NbPt4Se8Te2 (space group P3m1), +2.4% biaxial strain in the (0001) plane; rVV10; density of states within about 0.4 eV of the Fermi level: 0.422 states/eV per atom; energy relative to the unstrained cell: 10.81 meV/atom; mean in-plane stress, positive in tension: 3.047 GPa
FeCoAl2 (space group I41/amd); r2SCAN+rVV10 (remark: doubtful); density of states within about 0.4 eV of the Fermi level: 0.550 states/eV per atom; spin polarisation near the Fermi level: -59.76 %; largest spin moment on one atom: 1.692 μB; orbital moment of the most magnetic element: 0.044 μB; energy relative to the P4/mmm order with 33% unlike pairs: -7.342 meV/atom
Co5Cu4Ge2Sb (space group P3m1); DFT-PBEsol; density of states within about 0.4 eV of the Fermi level: 0.863 states/eV per atom; spin polarisation near the Fermi level: -39.73 %; largest spin moment on one atom: 1.388 μB
Mn3Ir2PdNi6 (space group Pmm2); HSEsol; density of states within about 0.4 eV of the Fermi level: 0.439 states/eV per atom; spin polarisation near the Fermi level: -4.50 %; largest spin moment on one atom: 3.946 μB
monoclinic Hg3SnPb2As3Sb3 (space group Cm); r2SCAN+SOC; density of states within about 0.4 eV of the Fermi level: 0.153 states/eV per atom
orthorhombic Pd5In2 (space group Cccm); DFT (LDA); density of states within about 0.4 eV of the Fermi level: 0.399 states/eV per atom
monoclinic HfTaSe3Te (space group Pm); r2SCAN+rVV10; density of states within about 0.4 eV of the Fermi level: 0.420 states/eV per atom
trigonal WMoSi4C6 (space group P3m1); vdW-DF2; density of states within about 0.4 eV of the Fermi level: 0.326 states/eV per atom